DFT results

When Ti2Zr2GeSi (space group P4mm) is calculated with PBEsol, the K_0 is 122 GPa.
When Ag4LiI5 (space group R-3m) is calculated with PBEsol, the K_0 is 39 GPa.
When La2Pd2PBiO2 (space group P4mm) is calculated with r2SCAN, the K_0 is 78 GPa.
When LiCaIrH6 (space group F-43m) is calculated with N12, the K_0 is 50 GPa.
We ran PBEsol on ZrAgIn2 (space group P4/mmm) and found that its K_0 is 101 GPa.
When CaAg3B (space group P-6m2) is calculated with PBEsol, the K_0 is 82 GPa.
We ran PBEsol on Sr2ScAlO6 (space group Fm-3m) and found that its K_0 is 147 GPa.
When Ti4N3 (space group I4/mmm) is calculated with PET-MAD-S 1.6 (machine-learned potential), the K_0 is 216 GPa.
We ran PET-MAD-S 1.6 (machine-learned potential) on Cu3PS4 (space group P-43m) and found that its K_0 is 83 GPa.
When KInSiGeO6 (space group C2) is calculated with MACE-MPA-0 (machine-learned potential), the K_0 is 89 GPa.
We ran PET-MAD-S 1.6+D3(BJ) (machine-learned potential) on NaCa2CsCl6 (space group R3) and found that its K_0 is 26 GPa.
When PtPdSi (space group P4/nmm) is calculated with PBEsol, the K_0 is 215 GPa.
We ran PBEsol on MgYCu2 (space group Fm-3m) and found that its K_0 is 78 GPa.
We ran PBEsol on SrAl2SnO6 (space group R-3) and found that its K_0 is 115 GPa.
When CdGePAs (space group R3m) is calculated with PBEsol, the K_0 is 61 GPa.
When MgCd2STe2 (space group P3m1) is calculated with r2SCAN, the K_0 is 43 GPa.
When YAgOS (space group R-3m) is calculated with PBEsol, the K_0 is 109 GPa.
When BaCdO2 (space group R-3m) is calculated with PBEsol, the K_0 is 100 GPa.
When BeZnGe2As4 (space group I-4) is calculated with PBEsol, the K_0 is 72 GPa.
We ran PBEsol on In3Ga2P2As3 (space group R3m) and found that its K_0 is 64 GPa.
We ran PET-OMat-S (machine-learned potential) on SrMnCoP2 (space group I-4m2) and found that its K_0 is 74 GPa.
When Pd2AlSn3 (space group Pn-3m) is calculated with HSE06, the K_0 is 95 GPa.
We ran PBEsol on MgSc2O4 (space group Imma) and found that its K_0 is 160 GPa.
We ran PET-OMat-S (machine-learned potential) on V3C (space group Cmcm) and found that its K_0 is 248 GPa.